PbGe (space group I-4m2) (on the lattice of PbSn) was studied in PBE+SOC, where its density of states within about 0.2 eV of the Fermi energy equals 0.688 states/eV per atom and its ⟨vF⟩ equals 8.964 10⁵ m/s.
Within DFT (PBE), a sheet of ZrTe2 is found to have a density of states within about 0.2 eV of the Fermi energy of 0.293 states/eV per atom.
Within vdW-DF-cx, CHfN₂Ti₂ (space group P3m1, no. 156) is found to have a density of states within about 0.2 eV of the Fermi energy of 0.358 states/eV per atom.
MgLaTiO₄ (magnesium lanthanum titanium oxide) (space group I4mm, no. 107) was studied in TPSS, where its density of states within about 0.2 eV of the Fermi energy equals 0.108 states/eV per atom, its spin polarisation near the Fermi level equals 96.39 % and its maximum local spin moment equals 0.931 Bohr magnetons.
C15 Bi₂K was studied in DFT (PBE) (remark: doubtful), where its density of states within about 0.2 eV of the Fermi energy equals 0.624 states/eV per atom.
As₂MgSi (space group R-3m, no. 166) was studied in DFT (PBEsol), where its density of states within about 0.2 eV of the Fermi energy equals 0.402 states/eV per atom and its ⟨vF⟩ equals 6.586 10⁵ m/s.
Within AM05, ordered Ba₀.₅Sr₀.₅RuO₃ (space group Imm2, no. 44) (+1.5% axial strain in the [010] direction) is found to have a density of states within about 0.2 eV of the Fermi energy of 0.761 states/eV per atom, a spin polarisation near the Fermi level of 0.25 % and a maximum local spin moment of 0.752 Bohr magnetons.
Within DFT (PBEsol), Hf2TaNbN4 (space group P2/m) (at 8 GPa) is found to have a density of states within about 0.2 eV of the Fermi energy of 0.327 states/eV per atom.
Within DFT (PBEsol), the Lu-Rh-Co compound LuRhCo (space group Imma, no. 74) (biaxially strained by +3% in the (001) plane, cell otherwise fixed) is found to have a density of states within about 0.2 eV of the Fermi energy of 1.179 states/eV per atom, a spin polarisation near the Fermi level of -35.28 %, a maximum local spin moment of 1.339 Bohr magnetons, an energy difference ΔE with respect to the unstrained lattice of 24.70 meV per atom and an average in-plane normal stress (+ tensile, − compressive) of 7.723 GPa.
the Ag-Cu-Sn compound AgCuSn (space group I4/mmm, no. 139) was studied in DFT (LDA), where its density of states within about 0.2 eV of the Fermi energy equals 0.316 states/eV per atom.
Within AM05, bcc Rb is found to have a density of states within about 0.2 eV of the Fermi energy of 0.899 states/eV per atom, a ⟨vF⟩ of 7.378 10⁵ m/s, an unscreened plasma energy averaged over polarisation directions of 3.740 eV and a mean ρ0 × λ over crystal directions of 25.68 10⁻¹⁶ Ω m². In experiments on it, the plasma energy is 3.65 eV (from optical plasma edge, core polarisation neglected).
Within BLYP, SrSnBi2 (space group I4/mmm) (+1.6% uniaxial strain along [110]) (remark: doubtful: it relaxed to a cell whose proportions differ from the given one's by over 8%) is found to have a density of states within about 0.2 eV of the Fermi energy of 0.439 states/eV per atom, an energy difference ΔE with respect to the unstrained lattice of 0.761 meV per atom and an applied uniaxial stress (σ > 0 for tension) of 0.428 GPa.
Br₂FeN₂V (space group P-6m2, no. 187) was studied in PBE+D2, where its density of states within about 0.2 eV of the Fermi energy equals 0.379 states/eV per atom, its spin polarisation near the Fermi level equals 55.99 % and its maximum local spin moment equals 3.353 Bohr magnetons.
YBaCuFeO5 (space group P4mm) (-1.5% biaxial strain in the (001) plane) was studied in DFT (LDA), where its density of states within about 0.2 eV of the Fermi energy equals 0.225 states/eV per atom and its maximum local spin moment equals 3.550 Bohr magnetons.
Within revPBE, ZrC (zirconium carbide) (space group P6₃/mmc, no. 194) (starting model isostructural with NiAs) is found to have a density of states within about 0.2 eV of the Fermi energy of 0.284 states/eV per atom and a ⟨vF⟩ of 4.260 10⁵ m/s.
NbO₄P (space group Cmmm, no. 65) was studied in DFT (PBE) (remark: doubtful), where its density of states within about 0.2 eV of the Fermi energy equals 0.082 states/eV per atom.
B2 CoHf was studied in SCAN, where its density of states within about 0.2 eV of the Fermi energy equals 0.383 states/eV per atom, its ⟨vF⟩ equals 6.041 10⁵ m/s, its spin polarisation near the Fermi level equals 50.73 % and its maximum local spin moment equals 1.421 Bohr magnetons.
Within DFT (PBE), ScTaGa₂As₂ (scandium tantalum gallium arsenide) (space group F222, no. 22) is found to have a density of states within about 0.2 eV of the Fermi energy of 0.388 states/eV per atom.
Within DFT (r2SCAN), FeSe (iron selenide) (space group P4/nmm, no. 129) (remark: not the ground state; doubtful) is found to have a density of states within about 0.2 eV of the Fermi energy of 0.689 states/eV per atom and a ⟨vF⟩ of 2.574 10⁵ m/s.
B1 CeN was studied in DFT (PBEsol), where its density of states within about 0.2 eV of the Fermi energy equals 1.214 states/eV per atom and its ⟨vF⟩ equals 2.359 10⁵ m/s.
ZrWTe₈ (zirconium tungsten telluride) (space group P422, no. 89) (+0.8% axial strain in the [110] direction) was studied in DFT (PBEsol), where its density of states within about 0.2 eV of the Fermi energy equals 0.285 states/eV per atom, its energy difference ΔE with respect to the unstrained lattice equals 0.400 meV per atom and its applied uniaxial stress (σ > 0 for tension) equals 0.555 GPa.
the Mn-Fe-Co compound MnFe₂Co (space group Cmmm, no. 65) (biaxially strained by +4.5% in the (100) plane, cell otherwise fixed) was studied in rVV10, where its density of states within about 0.2 eV of the Fermi energy equals 1.219 states/eV per atom, its ⟨vF⟩ equals 2.507 10⁵ m/s, its spin polarisation near the Fermi level equals 13.22 % and its maximum local spin moment equals 2.380 Bohr magnetons.
CuO (copper oxide) (space group P4₂/mmc, no. 131) was studied in RPBE+U, where its density of states within about 0.2 eV of the Fermi energy equals 0.530 states/eV per atom and its ⟨vF⟩ equals 3.184 10⁵ m/s.
AuScH4 (space group Cmmm) was studied in DFT (LDA), where its density of states within about 0.2 eV of the Fermi energy equals 0.137 states/eV per atom.